DFT results

crystal	case	theory	Si-Ge distance at the transition state (a bond that the reaction forms) [Å]	Cl-Ge distance at the transition state (a bond that the reaction forms) [Å]	Si-Cl distance at the transition state (a bond that the reaction breaks) [Å]	lower bound on the transition state's imaginary frequency [cm-1]
otherwise H-covered Si(001)-2×1	reaction SiHCl3(g) → SiHCl2* + Cl* (dissociative adsorption) at the two atoms of one dimer (bare Ge and bare Ge), 2.36 nm² cell	r2SCAN+rVV10	2.85	2.52	2.18	66
otherwise H-passivated Ge(001)-2×1 surface	reaction SiH2Cl2(g) → SiH2Cl* + Cl* (dissociative adsorption) at the two atoms of one dimer (bare Ge and bare Ge), 2.56 nm² supercell	r2SCAN+rVV10	2.64	2.41	2.31	82